Simulation summary

Formula & Space group & Case & Method & Remark & Result \\
\hline
BaCoSi & P4/nmm & (100) surface, 7.8 Å thin film & PBEsol & - & work function 2.8 eV \\
SrAgVTe$_{3}$ & P2$_{1}$/m & (010) surface, 4.2 Å thin film & r2SCAN & - & electron affinity 4.5 eV \\
Ti$_{2}$Al & P6$_{3}$/mmc & - & r2SCAN & - & density of states within about 0.4 eV of the Fermi level 0.986 states/eV per atom \\
TaSn3S6Se2 & Pm & sheet, 2 layers & rVV10 & doubtful & work function 5.6 eV \\